DFT results

Q: What does r2SCAN meta-GGA give for ScMnRu2C (space group P4/mmm)?
A: The minimum Mn–C interatomic distance is 1.94 Å, the minimum Ru–C interatomic distance is 2.06 Å and the minimum Sc–Ru interatomic distance is 2.83 Å.

Task: estimate the r2SCAN+U+rVV10 result for Cl2 Cs2 I2 Mn1 (space group C2/m, #12).
Answer: minimum Mn–Cl interatomic distance 2.36 Å, minimum Mn–I interatomic distance 3.12 Å and minimum Cs–Cl interatomic distance 3.33 Å

Task: estimate the r2SCAN meta-GGA result for Au1 Pd6 V2 (space group C2/m, #12).
Answer: minimum V–Pd interatomic distance 2.68 Å, minimum Pd–Au interatomic distance 2.74 Å and distance between nearest palladium atoms 2.74 Å

Task: estimate the r2SCAN meta-GGA result for YCuAl11 (space group C2/m).
Answer: minimum Cu–Al interatomic distance 2.56 Å, distance between nearest aluminum atoms 2.60 Å and minimum Y–Al interatomic distance 3.24 Å

Q: What does r2SCAN+rVV10 give for PdPaI6 (space group C2/m)?
A: The minimum Pd–I interatomic distance is 2.77 Å and the minimum Pa–I interatomic distance is 2.91 Å.

Task: estimate the r2SCAN meta-GGA result for Hf2NiPt5 (space group Pbam).
Answer: minimum Hf–Pt interatomic distance 2.73 Å and minimum Ni–Pt interatomic distance 2.76 Å

Task: estimate the r2SCAN meta-GGA result for Ca1 Sc2 Se4 (space group Cmcm, #63).
Answer: minimum Sc–Se interatomic distance 2.64 Å and minimum Ca–Se interatomic distance 2.88 Å

Task: estimate the r2SCAN meta-GGA result for NbRh4Ga3 (space group Pmma).
Answer: minimum Rh–Ga interatomic distance 2.60 Å and minimum Nb–Rh interatomic distance 2.67 Å

Q: What does r2SCAN+rVV10 give for C<sub>12</sub>H<sub>13</sub>O<sub>9</sub>Rb (space group P-1, #2)?
A: The minimum H–O interatomic distance is 0.98 Å, the minimum H–C interatomic distance is 1.08 Å, the minimum C–O interatomic distance is 1.22 Å and the minimum Rb–O interatomic distance is 2.76 Å.

Task: estimate the r2SCAN+rVV10 result for La2ZrSe5 (space group Pnma).
Answer: minimum Zr–Se interatomic distance 2.69 Å and minimum La–Se interatomic distance 3.02 Å

Q: What does r2SCAN meta-GGA give for Bi2CuSbS5 (space group Cmc21)?
A: The minimum Cu–S interatomic distance is 2.30 Å, the minimum Sb–S interatomic distance is 2.52 Å and the minimum Bi–S interatomic distance is 2.63 Å.

Task: estimate the r2SCAN+rVV10 result for Cd1 Cs1 Np1 S3 (space group Cmcm, #63).
Answer: minimum Cd–S interatomic distance 2.48 Å, minimum Np–S interatomic distance 2.84 Å and minimum Cs–S interatomic distance 3.50 Å

Q: What does r2SCAN meta-GGA give for V2Rh5Si (space group Pbam)?
A: The minimum Rh–Si interatomic distance is 2.43 Å and the minimum V–Rh interatomic distance is 2.56 Å.

Task: estimate the r2SCAN+rVV10 result for As2 Rb3 (space group C2/c, #15).
Answer: distance between nearest arsenic atoms 2.40 Å, minimum Rb–As interatomic distance 3.46 Å and distance between nearest rubidium atoms 3.60 Å

Q: What does r2SCAN+rVV10 give for SbSBr (space group Pnma)?
A: The minimum Sb–S interatomic distance is 2.49 Å and the minimum Sb–Br interatomic distance is 2.93 Å.

Task: estimate the r2SCAN meta-GGA result for Y5ZrZn6 (space group Cmmm).
Answer: minimum Zr–Zn interatomic distance 2.94 Å and minimum Y–Zn interatomic distance 3.00 Å

Task: estimate the r2SCAN+U+rVV10 result for Br3 I4 Te1 Ti3 (space group P3m1, #156).
Answer: minimum Ti–Br interatomic distance 2.62 Å, minimum Ti–Te interatomic distance 2.77 Å and minimum Ti–I interatomic distance 2.82 Å

Task: estimate the r2SCAN meta-GGA result for Mg2 Ni1 Pd9 (space group P4/mmm, #123).
Answer: minimum Ni–Pd interatomic distance 2.69 Å, distance between nearest palladium atoms 2.69 Å and minimum Mg–Pd interatomic distance 2.75 Å

Q: What does r2SCAN+rVV10 give for Pu1 Sr3 Te4 (space group P4/mmm, #123)?
A: The minimum Pu–Te interatomic distance is 3.25 Å and the minimum Sr–Te interatomic distance is 3.28 Å.

Task: estimate the r2SCAN meta-GGA result for Cd1 F8 Rb3 Tl3 (space group R-3m, #166).
Answer: minimum Cd–F interatomic distance 2.26 Å, minimum Rb–F interatomic distance 2.76 Å and minimum Tl–F interatomic distance 2.76 Å

Task: estimate the r2SCAN meta-GGA result for Au3 Ga1 Sr2 (space group Fmmm, #69).
Answer: minimum Au–Ga interatomic distance 2.55 Å and minimum Sr–Au interatomic distance 3.32 Å

Q: What does r2SCAN meta-GGA give for Ba1 N3 W1 (space group P1, #1)?
A: The distance between nearest nitrogen atoms is 1.34 Å, the minimum W–N interatomic distance is 1.80 Å and the minimum Ba–N interatomic distance is 2.68 Å.

Task: estimate the r2SCAN+rVV10 result for Bi4 Cu2 La1 O12 Sr3 (space group P1, #1).
Answer: minimum Cu–O interatomic distance 1.88 Å, minimum Bi–O interatomic distance 2.06 Å, minimum La–O interatomic distance 2.44 Å and minimum Sr–O interatomic distance 2.55 Å

Task: estimate the r2SCAN meta-GGA result for Mn (space group C2/m, #12).
Answer: distance between nearest manganese atoms 2.68 Å

Q: What does r2SCAN meta-GGA give for Cu1 Hf1 In2 (space group P4/mmm, #123)?
A: The minimum Cu–In interatomic distance is 2.99 Å and the minimum Hf–In interatomic distance is 2.99 Å.

Task: estimate the r2SCAN+rVV10 result for CsRbVSe3 (space group C2/m).
Answer: minimum V–Se interatomic distance 2.27 Å, minimum Rb–Se interatomic distance 3.42 Å and minimum Cs–Se interatomic distance 3.58 Å

Task: estimate the r2SCAN meta-GGA result for Ir5 Rh4 (space group I4/mmm, #139).
Answer: distance between nearest iridium atoms 2.68 Å, distance between nearest rhodium atoms 2.69 Å and minimum Rh–Ir interatomic distance 2.70 Å

Task: estimate the r2SCAN meta-GGA result for Cu3 Ta4 (space group P6/mmm, #191).
Answer: distance between nearest tantalum atoms 2.45 Å and distance between nearest copper atoms 2.46 Å

Task: estimate the r2SCAN meta-GGA result for Ge1 Sb1 Ta1 (space group P4/nmm, #129).
Answer: distance between nearest germanium atoms 2.65 Å, minimum Ta–Ge interatomic distance 2.74 Å and minimum Ta–Sb interatomic distance 2.88 Å

Task: estimate the r2SCAN+rVV10 result for As2 Au1 Sr2 (space group C2/m, #12).
Answer: distance between nearest arsenic atoms 2.49 Å, minimum Au–As interatomic distance 2.56 Å and minimum Sr–As interatomic distance 3.10 Å

Task: estimate the r2SCAN+rVV10 result for cubic RuO<sub>4</sub>.
Answer: minimum Ru–O interatomic distance 1.68 Å

Task: estimate the r2SCAN+U result for Mn2 Ni6 O18 Pb1 Te3 (space group P6<sub>3</sub>/m, #176).
Answer: minimum Te–O interatomic distance 1.90 Å, minimum Ni–O interatomic distance 2.02 Å, minimum Mn–O interatomic distance 2.13 Å and minimum Pb–O interatomic distance 2.64 Å